Calculated properties

According to HSE06 on r2SCAN geometries, an In atom (bonded to 4 O and 1 H; to 5 O without the defect; 2.32 Å from the defect) at an O vacancy holding one H (charge +1; as H on metal; the missing O was bonded to 2 In and 1 Ga; nearest metals Ga at 1.9 Å, In at 2.3 Å, In at 2.6 Å, Zn at 2.8 Å and In at 3.1 Å) in amorphous InGaZnO4 (cooled at 270 K/ps) (remark: such values missed their lab check, which had only other elements; a learned potential made the glass) has a ¹¹⁵In quadrupolar coupling constant C_Q of 447 MHz.
At the LAK on r2SCAN geometries level, an In atom (bonded to 5 O; to 6 O without the defect; 2.40 Å from the defect) at an O vacancy (charge 0; the missing O was bonded to 3 In and 1 Ga; nearest metals Ga at 1.8 Å, In at 2.0 Å, In at 2.4 Å, In at 2.5 Å and Ga at 3.5 Å) in a-In–Ga–Zn–O with cation ratio In:Ga:Zn = 2:1:2 (remark: such values missed their lab check, which had only other elements; a learned potential made the glass) shows a ¹¹⁵In quadrupolar coupling constant C_Q of -195 MHz.
According to HSE06 on r2SCAN geometries, an In atom (bonded to 6 O; 3.61 Å from the defect) at interstitial H (charge -1; as H on metal; nearest metals Zn at 1.7 Å, In at 1.9 Å, Zn at 2.3 Å, In at 2.7 Å and In at 3.3 Å) in a-In–Ga–Zn–O with cation ratio In:Ga:Zn = 3:1:1 (remark: such values missed their lab check, which had only other elements; a learned potential made the glass; usually not the lowest form at this charge; includes a lasting rearrangement of the glass) has a ¹¹⁵In quadrupolar coupling constant C_Q of 118 MHz.
At the LAK on r2SCAN geometries level, an In atom (bonded to 5 O; to 6 O without the defect; 3.91 Å from the defect) at an O vacancy (charge 0; the missing O was bonded to 1 In, 1 Ga and 1 Zn; nearest metals In at 1.4 Å, Zn at 1.9 Å, Zn at 2.7 Å, Ga at 3.1 Å and In at 3.4 Å) in a-In–Ga–Zn–O with cation ratio In:Ga:Zn = 4:2:3 (remark: such values missed their lab check, which had only other elements; a learned potential made the glass) shows a ¹¹⁵In quadrupolar coupling constant C_Q of -235 MHz.